Simulation summary

electron-impact cracking of BF(NH3) gas to B(NH3)⁺ + F + 2e⁻ by PBE0-D3(BJ)//ωB97X-D3(BJ) (remark: not checked against measurements) => thermochemical threshold energy at 0 K 13.10 eV
O out-diffusion at the Ru(0001) surface, 1.7 O atoms/nm², from the lowest-energy site at a depth of 2.15–4.3 Å to the lowest-energy site within 2.15 Å below the surface by RPBE + harmonic transition-state theory on rescaled rev-vdW-DF2 geometries and vibrations => log10 of the rate constant in s⁻¹ (200 °C) -6.7, log10 of the rate constant in s⁻¹ (300 °C) -3.2, log10 of the rate constant in s⁻¹ (400 °C) -0.8
gaseous MoFCl2⁺, cation of: dichlorofluoromolybdenum by ωB97M-V//ωB97X-D3(BJ) => ground-state spin multiplicity 3
SnS-type GeS monolayer, at +2% strain along the zigzag axis with the other axis held, uniform polarization reversal at fixed lattice, s is the path length over all atoms by r2SCAN+rVV10 (remark: not checked against measurements) => polar displacement of the metals along the armchair axis at s = 0.21 Å 0.58 Å, polar displacement of the metals along the armchair axis at s = 0.43 Å 0.45 Å, polar displacement of the metals along the armchair axis at s = 0.71 Å 0.26 Å, polar displacement of the metals along the armchair axis at s = 1.18 Å 0.02 Å, polar displacement of the metals along the armchair axis at s = 1.52 Å 0.00 Å
InGaZnO4:Al (R3m, 11.1% substitution on the Zn site, [Al] = 1.4×10²¹ cm⁻³), Ga and Zn on separate crystal planes, periodically arranged neutral dopants, cell fixed to the undoped r2SCAN one, spin-orbit interaction omitted by TASK on r2SCAN geometries (remark: not checked against measurements) => Fermi level above the conduction band edge 1.244 eV
amorphous ternary oxide containing indium and zinc in a mole ratio of 2 to 1, In atom (with a share of the trapped electrons; neighbours O at 2.10, 2.17, 2.20, 2.22 and 2.28 Å; nearest metal In at 2.94 Å; 3.91 Å from the defect) at interstitial H (charge -1; as a hydroxyl; nearest metals In at 2.6 Å, Zn at 2.7 Å, In at 2.7 Å, In at 2.7 Å and Zn at 2.8 Å) by LAK ΔSCF on r2SCAN geometries (remark: not checked against measurements; a learned potential made the glass; it may ionize in a larger cell; metals trap two of the electrons, and in HSE06 such forms are almost never as stable as charge +1; without the cell's charged background, about 0.2 eV higher per unit of positive charge) => core-level In 3d binding-energy shift (relative to its element's mean in the defect-free film) -0.62 eV
aqueous complexation of the [Cu(H2O)4]⁺ cation by the C5H8NO2⁻ anion to produce [Cu(C5H8NO2)(H2O)] + 3 H2O, ligand, in any protonation state: L-prolinate by DLPNO-CCSD(T)/CBS//B3LYP-D4 plus ωB97M-V/SMD solvation with no outer waters (remark: the same calculation in ωB97M-V/SMD missed its lab check; the method's mean absolute error on like measurements is 9.5 log units) => log10 of the binding constant at 25 °C 14.6
CaPtGe2 [Immm, orthorhombic], r2SCAN-relaxed structure, a < b < c by PBEsol + Boltzmann transport with a constant mean free path (remark: the same calculation in r2SCAN missed its lab check; so anisotropic that a polycrystal's value can lie far from the mean) => apparent carrier density from the size of the mean Hall coefficient at 295 K 9.21 ×10²² cm⁻³, Hall mobility at 295 K per nm of mean free path 0.299 cm²/(V s)
S substituting for Si at the metastable form of the coincidence interface of C54 TiSi2(001) with N-terminated wurtzite AlN(000-1), substituting on the most open Si site, one solute atom per 0.79 nm², matched at 4:9 surface cells, rotated by 0.1°, AlN strained by 2.5% and 1.9%, with a the shortest axis and c the longest by r²SCAN (remark: not checked against measurements; an idealized interface, with no sites tried inside the AlN; the clean interface may be only metastable; the solute relaxes over 1 Å off that site) => segregation energy from a substitutional site in bulk TiSi2 (negative if bound) -0.34 eV
neutral Ga atom interacting with a neutral Ir atom in vacuum, lowest state found, E(AB) − E(A) − E(B) by scalar-relativistic r2SCAN (remark: not checked against measurements) => interaction energy (0.8 Å apart) 472.4 eV, interaction energy (0.9 Å apart) 285.6 eV
hafnon (HfSiO4), Ga hopping between interstitial positions, path: the lowest for long-range travel along one line, charge +3 by r²SCAN (remark: not checked against measurements) => migration barrier 0.31 eV, migration volume (positive if pressure raises the barrier) 1.6 Å³, slope of the migration barrier with tensile biaxial strain in the (001) plane -58 meV/%, slope of the migration barrier with tensile strain under uniaxial stress along [100] -27 meV/%
2H-MoTe2 [P63/mmc], Sb on Mo's site by HSE => distance from the Sb atom to its nearest neighbour, Te (charge -2) 2.85 Å, displacement of the Sb atom from the lattice site (charge -2) 0.44 Å
(0001)-oriented AlN whose top aluminum layer is 75% OH-capped and 25% H2O-capped, etch step *Al + *OH + HBr(g) → *Al-Br + H2O(g) (HBr turning OH into H2O), cell area 1.00 nm² by r2SCAN+rVV10 (remark: other bonds change too; the polar slab has an unscreened field; the surface is metastable, as it has a lower form) => Al-Br distance in the product between the atoms that were meant to bond 3.90 Å
MoSi2 [I4/mmm, tetragonal], Ru diffusing by the vacancy mechanism, Mo-substitutional, in a pair with V_Mo, rich limits at Δμi = 0 or zero vacancy formation energy, whichever is reached first, without other compounds by r²SCAN (remark: this method missed its lab check; may not be converged with the cell's size; an upper bound; diffusion in real samples may be far faster) => activation energy of diffusion with equilibrium vacancies (Mo-rich) 10.09 eV, activation energy of diffusion with equilibrium vacancies (Si-rich) 8.68 eV
clean Cu2O(111) surface, ordered monolayer of the alcohol C12H26O (R-OH → RO* + H*, R = dodecyl, H* on a surface anion), surface density 3.23 molecules per nm², 1 in each cell by BEEF-vdW on rev-vdW-DF2 geometries (remark: not checked against measurements; a non-stoichiometric surface may be more stable; protons moved, so the layer isn't quite the equation's product; includes a rearrangement of the surface) => reaction energy per molecule (from the uncoated surface and the gas, negative if favourable) -1.80 eV
interstitial H in a-InGaZnO4 at a reduced density of 5.53 g/cm³, 168-atom supercell, sample 4, EF at the CBM, referenced to ½H2 by DD-PBE0 (remark: a learned potential made the glass; not checked against measurements; includes a lasting rearrangement of the glass) => formation energy at the most stable site (charge -1, as a hydroxyl beside two trapped electrons) -0.98 eV
monoclinic HfO2(-111) with hydroxyl coverages of 2.3 OH/nm² (terminal) and 2.3 OH/nm² (bridging), reaction O-H* + RuCp2 → O-Ru(C5H5)* + CpH (first ligand exchange), 1.31 nm² supercell by transition-state theory on ωB97M-V//r2SCAN+rVV10 (remark: r2SCAN+rVV10 missed its lab check on barriers; the products lie above the transition state; the reference surface relaxed to a lower form) => log10 of the rate constant of crossing the barrier in s⁻¹ (from the adsorbed state, 100 °C) -16.5, log10 of the rate constant of crossing the barrier in s⁻¹ (from the adsorbed state, 200 °C) -10.3, log10 of the rate constant of crossing the barrier in s⁻¹ (from the adsorbed state, 300 °C) -6.3, log10 of the rate constant of crossing the barrier in s⁻¹ (from the adsorbed state, 400 °C) -3.5
gas-phase reaction WOBr4 → WBr4 + O by r2SCAN-D4//PBE0-D3(BJ) (remark: not checked against measurements) => reaction enthalpy at 298 K 590.3 kJ/mol
PdSi [Pnma], interstitial Pd by r2SCAN + transition-state theory with r2SCAN vibrations (remark: this method missed its lab check on diffusion in compounds) => log10 of the defect's own diffusion coefficient in cm²/s at 300 °C (along c) -14.8
amorphous Si3N4 surface with 4.3 NH2 nm⁻² and 4.3 NH nm⁻², reaction [C4H11O3Si]* + Mo(CO)6 → [C4H11O3Si]Mo(CO)5* + CO at a full inhibitor layer of butyltrihydroxysilane (bound by Si(nBu)(OH)3 + NH2* → SiC4H11O3* + NH3; 3.4 per nm²), less one molecule per cell,, surface cell area 1.16 nm² by rev-vdW-DF2//r2SCAN+rVV10 (remark: not checked against measurements; an unconfirmed saddle; its edge-sharing tetrahedra may be unusually reactive; one patch of a glass that a learned potential made; the reference layer relaxed to a lower form; the slab has a lower form) => transition-state energy (relative to the separated reactants) 0.72 eV, activation barrier (from the adsorbed state) 1.46 eV
splitting of adsorbed Ta(NH3)F2 into adsorbed Ta(NH2)F2 and one hydrogen adatom on the nitrogen-terminated (10-11) plane of epsilon-phase TaN by harmonic transition-state theory on r2SCAN+rVV10//rev-vdW-DF2 (remark: the same calculation in rev-vdW-DF2 missed its lab check on barriers) => log10 of the forward rate constant in s⁻¹ (200 °C) 6.7, log10 of the forward rate constant in s⁻¹ (300 °C) 7.7, log10 of the forward rate constant in s⁻¹ (400 °C) 8.4, log10 of the backward rate constant in s⁻¹ (300 °C, per site at unit coverages) -5.8
amorphous ternary oxide containing indium and zinc in a mole ratio of 1 to 5, O atom (bonded to 4 Zn; 3.94 Å from the defect) at an O vacancy (charge +2; the missing O was bonded to 4 Zn; nearest metals Zn at 1.7 Å, Zn at 2.1 Å, Zn at 2.9 Å, Zn at 2.9 Å and Zn at 3.0 Å) by r²SCAN (remark: such values missed their lab check; a learned potential made the glass) => quadrupole coupling C_Q of ¹⁷O -2.01 MHz, field-gradient asymmetry η 0.82
initially bare Ge(100), with buckled dimers (p(2×2)), after adsorbing 12.5 H per nm², removal of one surface atom as GeH3(g), 1.28 nm² cell by RPBE//r2SCAN+rVV10 (remark: not checked against measurements; a rebuilt layer, which a real surface needn't reach; an upper bound) => removal energy (at the easiest site found, with any ligands taken from the surface) 2.17 eV
an adlayer of acac on Mo(321), 1.11 nm² cell, acac: acetylacetonate by RPBE//rev-vdW-DF2 (remark: not checked against measurements) => mean formation energy per adsorbate (0.9 per nm², against CH4(g), H2O(g) and H2(g)) 4.38 eV, mean formation energy per adsorbate (1.8 per nm², against CH4(g), H2O(g) and H2(g)) 4.08 eV, mean formation energy per adsorbate (2.7 per nm², against CH4(g), H2O(g) and H2(g)) 4.61 eV, mean formation energy per adsorbate (3.6 per nm², against CH4(g), H2O(g) and H2(g)) 5.25 eV